Calculated properties

Q: What does HSE06 give for vacant O site near the boundary between non-crystalline HfO2 and non-crystalline Al2O3 (layer: amorphous Al2O3, distance from interface 1: 0.1 Å, bonded atoms: 1 Al + 2 Hf) (remark: one site in one model; one charge is only metastable; the glass itself may hold the carrier; the defect moves or rebonds away from this site; a nearby site is lower; a lower state of another sort isn't counted; a lower structure may be missing; this method missed its lab check)?
A: The Fermi level above the amorphous HfO2 VBM at which charge states +2 and +1 have equal formation energy is 5.86 eV, the depth of the (+2/+1) defect level below the conduction band edge of amorphous HfO2 is -0.31 eV, the Fermi level above the amorphous Al2O3 VBM at which charge states +2 and +1 have equal formation energy is 6.01 eV and the depth of the (+2/+1) defect level below the conduction band edge of amorphous Al2O3 is -0.57 eV.

Q: What does HSE06 give for V_O with added N near the a-HfO2/a-SiO2 interface (in the amorphous HfO2, 1.2 Å away from interface 1) (remark: one site in one model; a metastable level; the passivant doesn't stay bonded at the defect; a nearby site is lower; a lower state of another sort isn't counted; includes a wider rearrangement of the stack; an unsure charge correction; this method missed its lab check)?
A: The Fermi level above the amorphous HfO2 VBM at which charge states +5 and +4 have equal formation energy is 1.97 eV.